Simulation summary

InCuTi in Cmcm, No. 63
functional: r2SCAN, from the optical spectrum
plasma frequency of the conduction electrons: 2.58 eV

CuZr4O2 in Cmcm, No. 63
functional: r2SCAN, from the optical spectrum
plasma frequency of the conduction electrons: 3.34 eV

MgZrBi in P4/nmm
functional: r2SCAN, from the optical spectrum
plasma frequency of the conduction electrons: 4.32 eV

Fe2Co3Al in Cmmm
functional: r2SCAN, from the optical spectrum
plasma frequency of the conduction electrons: 5.58 eV

HgSbP in R3m, No. 160
functional: r2SCAN, from the optical spectrum
plasma frequency of the conduction electrons: 1.88 eV

TmFe5B2 in Immm
functional: r2SCAN, from the optical spectrum
plasma frequency of the conduction electrons: 4.23 eV

ThCr2Si2-type Ni2PrAs2 in I4/mmm, No. 139
functional: r2SCAN, from the optical spectrum
plasma frequency of the conduction electrons: 4.45 eV

In2Bi2Se5 in P-3m1, No. 164
functional: r2SCAN+rVV10, from the optical spectrum
plasma frequency of the conduction electrons: 1.52 eV

AlPdLi2 in F-43m, No. 216, wavelength: 633, thickness: 10
functional: r2SCAN, from the optical spectrum
plasma frequency of the conduction electrons: 7.63 eV

Rh5ZrY4 in P4/mmm, No. 123
functional: r2SCAN, from the optical spectrum
plasma frequency of the conduction electrons: 4.10 eV

CaCu6Ge2 in P4/mmm, wavelength: 555, thickness: 200
functional: PBEsol, from the optical spectrum
plasma frequency of the conduction electrons: 5.74 eV

Sc2Zr in C2/m
functional: r2SCAN, from the optical spectrum
plasma frequency of the conduction electrons: 2.52 eV